Computed values

Formula  Symmetry  Case  Method  Remark  Result
niobium monoarsenide  I4_1md, No. 109  free-standing 2.95 nm thick (001) film, 20 atomic layers, unlike faces with the top one Nb-terminated, with 8.3 O atoms/nm² adsorbed in an ordered layer on the top face, 300 K, current along the less conductive in-plane <100> axis  RPBE on rescaled r2SCAN geometries  not checked against measurements  width-normalised ballistic conductance for a chemical potential shift of -0.2 eV 10.2 G₀/nm; width-normalised ballistic conductance for a chemical potential shift of -0.1 eV 7.78 G₀/nm; width-normalised ballistic conductance for a chemical potential shift of +0.1 eV 6.56 G₀/nm; width-normalised ballistic conductance for a chemical potential shift of +0.2 eV 9.26 G₀/nm
moly disilicide  I4/mmm, No. 139  free-standing 1.19 nm thick (101) film, 12 atomic layers, both faces Si-terminated and cut 0.99 Å above the next Mo layer, with 7.4 Cl atoms/nm² adsorbed in an ordered layer on the top face, 300 K, current along [1-1-1]  r2SCAN  not checked against measurements; the adsorbed atoms are so close that they probably repel and overlap  width-normalised ballistic conductance for a chemical potential shift of -0.2 eV 3.45 G₀/nm; width-normalised ballistic conductance for a chemical potential shift of -0.1 eV 3.43 G₀/nm; width-normalised ballistic conductance for a chemical potential shift of +0.1 eV 3.10 G₀/nm; width-normalised ballistic conductance for a chemical potential shift of +0.2 eV 2.73 G₀/nm
gold dialuminide  Fm-3m, No. 225  free-standing 0.5 nm thick (100) film, 3 atomic layers, both faces Al-terminated, 300 K, current along [001]  PBEsol on rescaled r2SCAN geometries  not checked against measurements  width-normalized ballistic conductance 6.95 G₀/nm; ballistic Landauer conductance per cross-sectional area G/A 1.08 ×10¹⁵ S/m²; ballistic conductance per unit area normalised by its bulk value 1.45; ratio of electrical conductivity to that of the bulk for a common constant relaxation time 1.26
hafnium disilicide  Cmcm, No. 63  free-standing 0.55 nm thick (001) film, 3 atomic layers, 300 K, current along [1-10]  PBEsol + non-self-consistent spin-orbit coupling on rescaled r2SCAN geometries  not checked against measurements  width-normalised ballistic conductance for a chemical potential shift of -0.2 eV 3.55 G₀/nm; width-normalised ballistic conductance for a chemical potential shift of -0.1 eV 3.74 G₀/nm; width-normalised ballistic conductance for a chemical potential shift of +0.1 eV 3.84 G₀/nm; width-normalised ballistic conductance for a chemical potential shift of +0.2 eV 3.52 G₀/nm